r2SCAN predicts that Sr2RhPt (Amm2) has a states at Fermi level with spin-orbit coupling of 0.62 per eV per atom.

r2SCAN gives Fe3 Pd1 Pt6 (No. 11) a states at Fermi level with spin-orbit coupling of 0.67 per eV per atom.

r2SCAN predicts that FeRhPtCu (F-43m) has a states at Fermi level with spin-orbit coupling of 0.29 per eV per atom and a cohesive energy with spin-orbit coupling of 4.95 eV/atom.

r2SCAN predicts that C1 La2 Mg1 Sb1 (No. 123) has a states at Fermi level with spin-orbit coupling of 0.38 per eV per atom.

r2SCAN+rVV10 gives Mn1 S4 Ta1 (No. 10) a states at Fermi level with spin-orbit coupling of 0.29 per eV per atom and a cohesive energy with spin-orbit coupling of 4.91 eV/atom.

r2SCAN predicts that Cr1 V5 W4 (No. 123) has a states at Fermi level with spin-orbit coupling of 0.83 per eV per atom and a cohesive energy with spin-orbit coupling of 5.74 eV/atom.

r2SCAN gives YScPTe (R3m) a states at Fermi level with spin-orbit coupling of 0.52 per eV per atom.

r2SCAN predicts that As1 Hf1 P1 (No. 129) has a states at Fermi level with spin-orbit coupling of 0.35 per eV per atom.

r2SCAN gives Ir1 Pa2 S6 (No. 14) a states at Fermi level with spin-orbit coupling of 0.67 per eV per atom.

r2SCAN predicts that Pd1 Pt5 Sc4 (No. 12) has a states at Fermi level with spin-orbit coupling of 0.55 per eV per atom.

r2SCAN gives HfCu2Zn3 (P63/mmc) a states at Fermi level with spin-orbit coupling of 0.36 per eV per atom and a cohesive energy with spin-orbit coupling of 3.20 eV/atom.

r2SCAN gives Sr2TaPt7P3 (I-4m2) a states at Fermi level with spin-orbit coupling of 0.47 per eV per atom.